Computed values

compound & symmetry & method & remark & result \\
\hline
Ta$_2$WV$_2$C$_5$ & P3m1 & DFT (PBEsol) & - & average DOS within approximately ±0.2 eV of the Fermi level 0.778 states/eV per atom; arithmetic mean of the Voigt and Reuss shear moduli 145.6 GPa; aggregate Young's modulus Y (VRH) 379.3 GPa; c$_{11}$ 545.8 GPa; c$_{12}$ 190.2 GPa; c$_{13}$ 166.6 GPa \\
CuGa$_3$P$_2$Se$_2$ & P-4m2 & WC & without LO-TO splitting & highest-frequency Γ mode without LO–TO splitting 363 1/cm \\